We ran HSE on Ti$_{4}$Ni$_{5}$Ga [P4/mmm] (remark: doubtful: it includes the strain energy of another functional's geometry) and found that its ΔE$_{f}$ is -0.36 eV atom⁻¹.
We ran HSE on Ca$_{2}$NiAu$_{3}$Ga$_{4}$ [P-4m2] and found that its calculated bandgap is 0.00 eV.
When Mn2FeGa3 [P4/mmm] is calculated with MS-PBEl, the density of states within about 0.4 eV of the Fermi energy is 0.468 states/eV per atom, the spin polarization P close to the Fermi level is -17.33 % and the highest spin magnetic moment among all atomic sites is 2.791 μ_B.
We ran PBEsol+DMFT on V$_{7}$Ga$_{2}$O$_{6}$ [C2/m] and found that its largest long-lived d-shell local moment in the paramagnetic state is 0.550 μ_B, its max. d-shell μ$_{inst}$ is 1.883 μ_B and its quasiparticle mass renormalisation is 1.658.